Q: What does DFT-HSE06 give for a neutral Rh vacancy in PtRh<sub>3</sub> (P6<sub>3</sub>/mmc, No. 194) (24-atom cell)?
A: The electronic density of states near the Fermi level (within about 0.4 eV) is 1.323 states/eV per atom.

Q: What does DFT-HSE06 give for Sc2Ru3Sn (P-3m1)?
A: The electronic density of states near the Fermi level (within about 0.4 eV) is 0.456 states/eV per atom.

Task: estimate the SG4 result for a neutral Mg vacancy (site 3 of 3) in CaCu<sub>6</sub>Mg<sub>6</sub> (C2/m, No. 12) (26-atom cell).
Answer: electronic density of states near the Fermi level (within about 0.4 eV) 0.413 states/eV per atom

Q: What does DFT-PBEsol give for a neutral Cr-on-Sc antisite in Sc2IrCrO8 (Cmmm) (24-atom cell) (remark: doubtful)?
A: The electronic density of states near the Fermi level (within about 0.4 eV) is 0.519 states/eV per atom, the spin polarisation in the vicinity of the Fermi level is 30.77 %, the total spin moment per cell is 2.244 μ_B and the largest atomic spin magnetic moment is 1.502 μ_B.

Task: estimate the DFT-HSE06 result for a neutral Si vacancy (next to 2 C) in GeSiC (Cm) (36-atom cell).
Answer: electronic density of states near the Fermi level (within about 0.4 eV) 0.147 states/eV per atom

Q: What does DFT-r2SCAN give for In7GeN6As2 (Pmm2) (far pair)?
A: The electronic density of states near the Fermi level (within about 0.4 eV) is 0.110 states/eV per atom.

Task: estimate the DFT-PBEsol result for As<sub>2</sub>BaMn<sub>2</sub>O (P4/mmm, No. 123).
Answer: electronic density of states near the Fermi level (within about 0.4 eV) 0.608 states/eV per atom and largest atomic spin magnetic moment 3.039 μ_B

Task: estimate the DFT-PBEsol result for Mo substituting for V (site 2 of 2) in NbV4B6 (Cmmm) (1 in 16).
Answer: electronic density of states near the Fermi level (within about 0.4 eV) 0.374 states/eV per atom

Q: What does r2SCAN+D3(BJ) give for a neutral In-on-Mg antisite (next to 1 Ga, 8 In and 3 Mg) in Mg4In5Ga (P-1) (30-atom cell)?
A: The electronic density of states near the Fermi level (within about 0.4 eV) is 0.367 states/eV per atom.

Q: What does SOGGA11 give for a neutral Mo vacancy in CrMo<sub>2</sub>NPt (P4/mmm, No. 123) (30-atom cell)?
A: The electronic density of states near the Fermi level (within about 0.4 eV) is 0.968 states/eV per atom, the spin polarisation in the vicinity of the Fermi level is -0.39 %, the total spin moment per cell is 6.048 μ_B and the largest atomic spin magnetic moment is 1.326 μ_B.

Task: estimate the DFT-HSE06 result for ZrTi5N6 (P4/mmm).
Answer: electronic density of states near the Fermi level (within about 0.4 eV) 0.320 states/eV per atom

Task: estimate the SG4 result for pyrite-type PdSe<sub>2</sub>.
Answer: electronic density of states near the Fermi level (within about 0.4 eV) 0.561 states/eV per atom

Task: estimate the DFT-r2SCAN result for Sc6AsP2Sb3 (C2/m).
Answer: electronic density of states near the Fermi level (within about 0.4 eV) 0.194 states/eV per atom

Task: estimate the DFT-HSE06 result for Zr3CN2 (P-6m2).
Answer: electronic density of states near the Fermi level (within about 0.4 eV) 0.210 states/eV per atom

Q: What does rev-vdW-DF2 give for a neutral Ge vacancy (site 3 of 3) in Ge<sub>2</sub>Ir (C2/m, No. 12) (36-atom cell)?
A: The electronic density of states near the Fermi level (within about 0.4 eV) is 0.415 states/eV per atom.

Q: What does r2SCAN+SOC give for neutral interstitial Ti in Hf<sub>2</sub>N<sub>3</sub>Ti<sub>2</sub> (P-1, No. 2) (35-atom cell)?
A: The electronic density of states near the Fermi level (within about 0.4 eV) is 0.413 states/eV per atom.

Q: What does DFT (LDA) give for Ca7In3O2 (Cmmm)?
A: The electronic density of states near the Fermi level (within about 0.4 eV) is 0.362 states/eV per atom.

Task: estimate the DFT-r2SCAN result for HfTe (P-6m2).
Answer: electronic density of states near the Fermi level (within about 0.4 eV) 0.181 states/eV per atom

Q: What does DFT-HSE06 give for a neutral Ca-on-La antisite in CaLa2InO (P4/mmm) (30-atom cell)?
A: The electronic density of states near the Fermi level (within about 0.4 eV) is 0.377 states/eV per atom.

Q: What does r2SCAN+D3(BJ) give for a neutral Pd vacancy (13-fold site) in Pd8Si2S (P-1) (33-atom cell)?
A: The electronic density of states near the Fermi level (within about 0.4 eV) is 0.386 states/eV per atom.

Q: What does rMS-RPBEl give for Y2RuIr3Ga4 (P-4m2)?
A: The electronic density of states near the Fermi level (within about 0.4 eV) is 0.486 states/eV per atom.

Task: estimate the DFT-PBEsol result for Ag<sub>3</sub>IrSc<sub>4</sub> (R-3m, No. 166).
Answer: electronic density of states near the Fermi level (within about 0.4 eV) 0.776 states/eV per atom

Q: What does HSEsol give for AgNiPd<sub>6</sub> (P4/mmm, No. 123)?
A: The electronic density of states near the Fermi level (within about 0.4 eV) is 0.470 states/eV per atom, the spin polarisation in the vicinity of the Fermi level is -51.06 % and the largest atomic spin magnetic moment is 1.431 μ_B.

Q: What does DFT-r2SCAN give for ordered Hf<sub>0.625</sub>Zr<sub>0.375</sub>N (P2/m, No. 10)?
A: The electronic density of states near the Fermi level (within about 0.4 eV) is 0.281 states/eV per atom.